rev-vdW-DF2 gives a (001)-oriented surface of AlY (#63) (6.6 Å thick layer) (remark: doubtful: it includes the strain energy of another functional's geometry) a γ$_{surf}$ of 1.26 J/m2.